Computed values

* (001)-oriented ZrGaH$_3$ surface (Cmcm), thickness t = 10.9 Å: DFT (PBEsol) WF 4.41 eV
* (11$\bar{2}$0)-oriented ordered AlP$_{0.75}$As$_{0.25}$ surface (R3m), thickness t = 9.8 Å: PBE+D3(BJ) electron affinity χ 4.62 eV